Compound	Space group	System	Theory	Remark	Formation energy [eV/atom]
trigonal CaO₆SeZr	P312	-	r²SCAN	-	-2.29
hexagonal Ni₆PdPt	P-6m2	ferromagnetically ordered	RPA@PBEsol	doubtful: it includes the strain energy of another functional's geometry	-0.02
NaAgIn2Se4	Ama2	-	WC	doubtful: it includes the strain energy of another functional's geometry	-0.48
cubic SeSi	Fm-3m	-	MACE-MPA-0 (machine-learned potential)	doubtful: it includes the strain energy of another functional's geometry	0.08
orthorhombic MgPbS₂	Pmc2₁	-	SCAN	doubtful: it includes the strain energy of another functional's geometry	-1.04
MoIrSi	Pnma	-	PET-OMat-S (machine-learned potential)	-	-0.53
hexagonal AgCu₇	P-6m2	-	PET-OMat-S (machine-learned potential)	-	0.27
Hf2MoSe2Te4	P3m1	-	r²SCAN+rVV10	-	-0.64
orthorhombic Rh₅Ti	Cmmm	-	RPA@r²SCAN	-	-0.39
orthorhombic NbS₄Se₄W₃	Imm2	-	r²SCAN+D3(BJ)	-	-0.88
Ti4Si5Ge3	Cm	-	revTPSS	doubtful: it includes the strain energy of another functional's geometry	-0.65
orthorhombic AgMg₃Nb₆	Amm2	-	LDA	doubtful: it includes the strain energy of another functional's geometry	0.14